| Compound | System | Functional | Bader partial charge q on one aluminum atom lying 2.7 Å from the defect center [e] | Bader partial charge q on one aluminum atom lying 3.3 Å from the defect center [e] | Bader partial charge q on one oxygen atom lying 3.3 Å from the defect center [e] | Mean Bader charge per atom for 2 Al atoms lying 3.6 Å from the defect center [e] | Mean Bader charge per atom for 3 O atoms lying 3.7 Å from the defect center [e] | Bader partial charge q on one oxygen atom lying 3.8 Å from the defect center [e] |
|---|---|---|---|---|---|---|---|---|
| alpha-alumina | C-F pair (C_Al–F_O), charge 0 | DFT (r2SCAN) | 2.52 | 2.52 | -1.67 | 2.50 | -1.67 | -1.67 |